{"formula": "Ca-doped rock-salt BaO (1 Ca replacing Ba in 16 formula units)", "case": "sp. gr. R3m, zero applied stress", "xc": "DD-PBE0 on r2SCAN+rVV10 geometries", "remark": "not checked against measurements", "calculated band-gap energy [eV]": 3.94}
{"formula": "clean rutile-TiO2(110) slab", "case": "surface Ti atom (bonded to 5 O, and to N of the adsorbate; 0.9 Å below the adsorbate-free surface's top heavy atom) beside reacted Hf(NMe2)4 (split into C6H18HfN3 (on O and Ti) and C2H6N (on Ti)), θ = 0.87 nm⁻²", "xc": "PBEsol ΔSCF on r2SCAN+rVV10 geometries", "remark": "its lab check passed, but had no case like this; other products may be lower; less sure, as electrons probably drifted into a level that the hole pulls down; less sure for a transition metal in a compound", "ΔBE(Ti 2p3/2) vs. the substrate peak [eV]": -0.27}
{"formula": "BiSbTe3", "sg": "P2/m", "case": "As on Bi's site, an ordered alloy", "xc": "HSE06", "remark": "this method missed its lab check", "only stable charge state q [e]": 0.00}
{"formula": "c-BN", "case": "C–S defect pair (CB–SN), most favourable atomic arrangement for each defect charge", "xc": "r2SCAN", "remark": "not checked against measurements", "Ω_rel for q = +1 with E_F at the valence-band maximum [Å3]": 9.6, "relaxation volume for q = +1, E_F at the CBM [Å3]": 10.2, "dΔE_f/dε for (001) in-plane biaxial strain (positive in tension), q = +1, ε_F = 0 at the VBM [meV/%]": -371, "rate of change of the formation energy with uniaxial-stress tensile strain along [110], q = +1, Fermi energy at the valence band edge, lowest value over orientations [meV/%]": -227, "maximum strain derivative of the defect formation energy over orientations, uniaxial tension along [110], charge state +1, Fermi level at the VBM [meV/%]": -146}
{"formula": "wz-ZnO with Y and compensating vacancies on 12.5% and 6.25% of the cation lattice sites, respectively", "case": "zero stress, single Zn39Y6O48 SQS, monodomain state", "xc": "HSE06", "remark": "not checked against measurements", "elastic stiffness constant C11 [GPa]": 164, "elastic stiffness constant C12 [GPa]": 92, "elastic stiffness constant C13 [GPa]": 80, "elastic stiffness constant C33 [GPa]": 179, "elastic stiffness constant C44 [GPa]": 36}
{"formula": "Al2Ca", "sg": "Fd-3m", "case": "N–vacancy defect pair (N_i–V_Al), in a hole beside the vacant site", "xc": "PBEsol", "remark": "not checked against measurements", "relative formation energy of N (most stable site = 0) under extreme Al-rich conditions, at which a native defect forms at no energy cost [eV]": 1.53, "relative formation energy of N (most stable site = 0) under extreme Ca-rich conditions, at which a native defect forms at no energy cost [eV]": 0.53, "formation energy relative to the most stable N site, at the midpoint of the chemical potential range [eV]": 1.03}
{"formula": "(101) surface of α-cristobalite SiO2 with 4.9 Q³ silanols/nm²", "case": "band of the O-H stretch of OH bonded to Hf and Si (one mode per cell) at the reacting site after the step O-Hf(OMe)3* + H2O → O-Hf(OH)(OMe)2* + MeOH (earlier: Hf(OMe)4 monomer binds at O-H and loses OMe as MeOH), 1.6 nm² surface cell", "xc": "PBEsol", "remark": "not checked against measurements; the product may have lower forms; rough, from few k-points", "infrared band strength per cell, summed over the two in-plane axes [km/mol]": 200}
{"formula": "ZnO", "case": "Ag–vacancy defect pair (AgZn–VZn), spin state with total moment 1 μB for defect charge -2 and 0 μB for defect charge -3", "xc": "DD-r2SCAN", "remark": "the pair isn't bound at some charges; such values missed their lab check", "relaxation energy in charge state -2, from the equilibrium geometry of charge state -3 [eV]": 1.12, "Huang–Rhys factor in charge state -2, starting from the geometry of charge state -3": 50, "1D effective phonon energy ħΩ, charge -2, -2/-3 CCD [meV]": 19, "relaxation energy in charge state -3, from the equilibrium geometry of charge state -2 [eV]": 0.99, "Huang–Rhys factor in charge state -3, starting from the geometry of charge state -2": 34, "1D effective phonon energy ħΩ, charge -3, -2/-3 CCD [meV]": 25}